Formula & Space group & Case & Method & Cell spin magnetic moment [μB] & Largest atomic spin magnetic moment [μB] \\
\hline
LiFeO$_3$ & R$\bar{3}$ & neutral point defect v$_\text{Li}$, 40-atom supercell & LAK & 1 & 2.602 \\